When the (010) surface of Au2Ag (Immm) (4.1 Å film) is calculated with DFT-LDA, the density of states within about 0.2 eV of the Fermi level is 0.328 states/eV per atom.
When an AlBP2(1 0 0) slab (C2/m) (11.8 Å thin film) is calculated with r2SCAN meta-GGA, the density of states within about 0.2 eV of the Fermi level is 0.252 states/eV per atom.
When TiCo2Hg (Fm-3m) is calculated with DFT-LDA (remark: doubtful), the density of states within about 0.2 eV of the Fermi level is 0.416 states/eV per atom.
We ran GGA-PBEsol on a sheet of ZrPtSe2Te2 (Pm) (2 layers) and found that its density of states within about 0.2 eV of the Fermi level is 0.157 states/eV per atom.
When In5N2As3 (R3m) is calculated with r2SCAN meta-GGA, the density of states within about 0.2 eV of the Fermi level is 0.128 states/eV per atom.
When a (110)-oriented film of NaYAgIn (thickness ≈ 8 Å) is calculated with GGA-PBE, the density of states within about 0.2 eV of the Fermi level is 0.749 states/eV per atom.
When a (001)-oriented film of LiTiO2 (thickness ≈ 8 Å) is calculated with r2SCAN meta-GGA, the density of states within about 0.2 eV of the Fermi level is 0.216 states/eV per atom.
We ran r2SCAN meta-GGA on breithauptite (nickel monoantimonide) and found that its density of states within about 0.2 eV of the Fermi level is 0.444 states/eV per atom and its mean Fermi velocity is 6.663 10⁵ m/s.
When an orthorhombic Ag3Sn(1 0 0) slab (9.8 Å thin film) is calculated with LDA (VWN), the density of states within about 0.2 eV of the Fermi level is 0.278 states/eV per atom.
We ran GGA-PBEsol on a (111)-oriented film of nickel (ca. 12 Å thick, outermost nickel exchanged for iron) and found that its density of states within about 0.2 eV of the Fermi level is 1.470 states/eV per atom, its spin polarisation near the Fermi level is -70.06 % and its largest spin moment on one atom is 2.579 μB.
When the (001) surface of Ti (Fm-3m) (14.2 Å film) is calculated with r2SCAN meta-GGA, the density of states within about 0.2 eV of the Fermi level is 1.837 states/eV per atom.
When HfZrTiN3 (Imm2) is calculated with GGA-PBE, the density of states within about 0.2 eV of the Fermi level is 0.399 states/eV per atom.
When a L12 AuCu3(1 1 1) slab (Pm-3m) (10.9 Å thin film) is calculated with GGA-PBE (remark: doubtful), the density of states within about 0.2 eV of the Fermi level is 0.408 states/eV per atom.
When PtSeTe (P3m1) is calculated with GGA-PBEsol, the density of states within about 0.2 eV of the Fermi level is 0.342 states/eV per atom.
We ran GGA-PBEsol on ZrSiC2 (Pmc21) (remark: doubtful) and found that its density of states within about 0.2 eV of the Fermi level is 0.044 states/eV per atom.
We ran optB88-vdW on a TaNb3AsP3(0 1 0) slab (Cm) (5.0 Å thin film) and found that its density of states within about 0.2 eV of the Fermi level is 0.638 states/eV per atom.
When a 2D slab of In2SbBi (P4mm) (layer count 1) is calculated with vdW-DF-cx, the density of states within about 0.2 eV of the Fermi level is 0.239 states/eV per atom.
We ran DFT-LDA on lanthanum tritelluride (Cmcm) and found that its density of states within about 0.2 eV of the Fermi level is 0.250 states/eV per atom.
When a rutile molybdenum(IV) oxide(1 0 0) slab (P42/mnm) (4.7 Å thin film) is calculated with optB88-vdW (remark: doubtful: the cells may be in different spin or electronic states, so their differences needn't come from the stated change), the density of states within about 0.2 eV of the Fermi level is 0.752 states/eV per atom, the spin polarisation near the Fermi level is -17.33 % and the largest spin moment on one atom is 0.952 μB.
When a MgPb(1 0 0) slab (C2/m) (21.9 Å thin film) is calculated with DFT-LDA (remark: doubtful), the density of states within about 0.2 eV of the Fermi level is 0.381 states/eV per atom.
We ran r2SCAN+rVV10 on an AgGaSeTe(0 1 0) slab (Cm) (5.9 Å thin film) (remark: doubtful: the cells may differ in a second way, such as a distortion that only some of them made, so their differences needn't come from the stated change) and found that its density of states within about 0.2 eV of the Fermi level is 0.555 states/eV per atom.
When TaSiC2 (R3m) is calculated with GGA-PBE, the density of states within about 0.2 eV of the Fermi level is 0.370 states/eV per atom and the mean Fermi velocity is 3.809 10⁵ m/s.
We ran RPBE on the (100) surface of W2MoSi6 (C2/m) (15.6 Å film) and found that its density of states within about 0.2 eV of the Fermi level is 0.312 states/eV per atom.
When a hexagonal niobium disilicide(0001) slab (13.2 Å thin film) is calculated with RPBE, the density of states within about 0.2 eV of the Fermi level is 0.687 states/eV per atom.